Calculated properties

HLE17 gives CdHSbSr [P3m1, no. 156] an electron effective mass m* of 0.19 m_e.
HSE06 predicts that KBiSeTe [R3m] has an electron effective mass m* of 0.18 m_e.
PBEsol predicts that Sr3Be3Sb2AsH3 [R3] has an electron effective mass m* of 0.59 m_e.
r²SCAN predicts that AlIn2N4Y [Cmmm, no. 65] has an electron effective mass m* of 0.14 m_e.